Computed values

Task: estimate the r2SCAN meta-GGA result for MgCd$_{2}$Y$_{3}$Au$_{2}$Ag (Amm2, no. 38).
Answer: formation energy -0.65 eV/atom